compound; symmetry; system; method; remark; result
Nb6Mo2CoNi3Cu4; Fmm2; -; r2SCAN; -; volume 14 Å³ per atom
Hf2Zr2VSe10; C2/m; 2D form, 2 layers; r2SCAN; -; work function 5.9 eV
MgMnBi2S4Cl2; C2/m; -; N12-SX; not the ground state; largest spin moment on one atom 4.379 μB
Ti2Mo; I4/mmm; Hf at the Ti position, 1 in 18; r2SCAN; -; density of states within about 0.4 eV of the Fermi level 1.346 states/eV per atom
MgY2F8(001) slab; C2/m; 12.9 Å film; LDA; doubtful: it includes the strain energy of another functional's geometry; surface energy 0.8 J/m²
Sc4ZrRh5; P4/mmm; Nb substituting for Zr, 1 in 4; vdW-DF3-opt1; -; density of states within about 0.4 eV of the Fermi level 0.624 states/eV per atom
fluorite-type CoSi2; Fm-3m; Ir at the Co position, 1 in 8; OFR2; doubtful: it includes the strain energy of another functional's geometry; substitution energy 0.1 eV
ZnS; P3m1; Se at the Zn position (site 1 of 8), 1 in 24; PBEsol; -; substitution energy 3.5 eV
ScPtAgIn; F-43m; (110) surface, 11.6 Å film; r2SCAN; -; work function 4.2 eV
BaGeAs; -; (11-20)-cut slab, about 9 Å thick, with Al for the outermost As; PBEsol; -; work function 3.4 eV
TlCdBr3(010) slab; Pnma; 8.2 Å film; HISS; doubtful: a label or description may not fit the structure that was computed; computed smallest direct gap 4.963 eV
MoMnF5; C2/c; neutral F vacancy (site 2 of 3), 28-atom cell; vdW-DF-C09; -; "net spin moment of the cell 7 μB; largest spin moment on one atom 4.546 μB"